r2SCAN+rVV10 predicts that CO on TiN(111) covered by a full layer of O at the positions the next N atoms would take (coverage 1.08 per nm², intact) (remark: an idealized termination) has a Bader net charge on the adsorbed molecule or its fragments of 0.00 e and a work function shift upon adsorption of 0.00 eV.